Computed values

Compound; Symmetry; Case; Method; Remark; Result
Mn5Nb6Ru; #71; -; DFT-PBEsol; -; "a-axis lattice constant 4.312 Å; lattice constant b 6.103 Å; c-axis lattice parameter 12.92 Å; density 9.119 g/cm^3; average nearest-neighbor distance 2.613 Å; minimum distance between any two atoms 2.602 Å"
AsBaSbZn2; #129; -; DFT-r2SCAN; -; E_form -0.63 eV per atom
CoFeGa; #107; -; DFT-r2SCAN; -; "electronic density of states near the Fermi level (within about 0.4 eV) 0.582 states/eV per atom; spin polarization near EF -53.44 %; highest spin magnetic moment among all atomic sites 2.847 μ_B"
H6LiMnTl2; #164; -; rSCAN; -; highest spin magnetic moment among all atomic sites 2.059 μ_B
ZrNbSi2As2; P4mm; neutral Si interstitial, 24-atom cell; DFT-PBEsol; -; electronic density of states near the Fermi level (within about 0.4 eV) 0.321 states/eV per atom
CoSi; Pnma; (100) surface, 7.9 Å film; DFT-PBEsol; -; "electronic density of states near the Fermi level (within about 0.2 eV) 0.805 states/eV per atom; spin polarization near EF -16.52 %; highest spin magnetic moment among all atomic sites 0.663 μ_B"
Al4CaPt; #11; lead substituting for aluminum (PbAl) (4-fold site), sublattice concentration 1/16; DFT-HSE06; -; electronic density of states near the Fermi level (within about 0.4 eV) 0.257 states/eV per atom
InSiTe3; #162; ruthenium substituting for silicon (RuSi), sublattice concentration 1/6; r2SCAN+D3(BJ); -; "a-axis lattice constant 7.050 Å; c-axis lattice parameter 7.220 Å; mean dopant-site bond length (CN = 4) 2.441 Å; relative variation of the volume per atom -0.679 %"
CoPt3; I4/mmm; (100) surface, 3.8 Å film; DFT-r2SCAN; -; highest spin magnetic moment among all atomic sites 2.433 μ_B
MoPt4Rh4(100) surface; #139; film thickness 16.3 Å; DFT (LDA); doubtful: it includes the strain energy of another functional's geometry; E_surf 2.89 J/m2
Cd2Pb4S3Se3(010) surface; #12; film thickness 6.2 Å; DFT-r2SCAN; -; E_surf 0.56 J/m2
KRuO4; I41/a; (100) surface, 8.5 Å film; MACE-MPA-0 (machine-learned potential); -; E_surf 0.19 J/m2